Simulation summary

Task: estimate the r2SCAN on HSE06 geometries result for substitutional molybdenum on the aluminum site in α-alumina (No. 167) (charge -1, spin 1, about C3 symmetry, nucleus: Al with 6 O at 1.88 to 2.00 Å, 2.53 Å from the atom with the most spin) (remark: the isotropic part lacks core polarization).
Answer: ²⁷Al Fermi contact coupling A_iso -14.6 MHz and axial part b of the aluminum-27 hyperfine interaction (A∥ = A_iso + 2b) 0.13 MHz

Task: estimate the DD-PBE0 on HSE06 geometries result for substitutional palladium on the aluminum site in wurtzite aluminum nitride (No. 186) (charge +2, spin 1/2, about Cs symmetry, nucleus: Al with 4 N at 1.86 to 1.94 Å, 3.14 Å from the atom with the most spin, mean of 4 alike) (remark: the isotropic part lacks core polarization).
Answer: ²⁷Al Fermi contact coupling A_iso -6.74 MHz and axial part b of the aluminum-27 hyperfine interaction (A∥ = A_iso + 2b) 0.32 MHz